With PET-OMAD-S (machine-learned potential), we obtain for Pb5SnS3Se3 (space group P3m1) an elastic constant C44 of 44.55 GPa and a Poisson's ratio (Hill average) of 0.296. Calculations on KGaPH (space group P3m1) with MACE-MPA-0 (machine-learned potential) yield an elastic constant C44 of 18.72 GPa and a Poisson's ratio (Hill average) of 0.281. With DFT-r2SCAN, we obtain for intermetallic MnGaSn (space group I4/mmm) (remark: doubtful) an elastic constant C44 of 45.77 GPa, a Poisson's ratio (Hill average) of 0.243, a longitudinal speed of sound in a polycrystal of 3.954 km/s, a transverse speed of sound in a polycrystal of 2.305 km/s and an elastic Debye temperature of 285.4 K. Calculations on intermetallic Nb2Rh9Zn (space group P4/mmm) with PET-OMat-S (machine-learned potential) yield an elastic constant C44 of 143.4 GPa and a Poisson's ratio (Hill average) of 0.287.